{"formula": "zinc substituting for hafnium near the interface of amorphous HfO2 on amorphous InGaZn4O7", "case": "5.9 Å into the amorphous HfO2 from interface 1, at a site bonded to 6 O", "xc": "hybrid DFT (HSE06)", "remark": "one site in one model; includes a wider rearrangement of the stack; involves a charge at which the stack's own anions bond to each other; not converged with the cell's size; this method missed its lab check", "0/-2 trap level above the valence band edge of amorphous InGaZn4O7 [eV]": 1.79, "trap depth below the conduction band of amorphous InGaZn4O7, 0/-2 transition [eV]": 0.68, "0/-2 trap level above the valence band edge of amorphous HfO2 [eV]": 1.66, "trap depth below the conduction band of amorphous HfO2, 0/-2 transition [eV]": 3.89}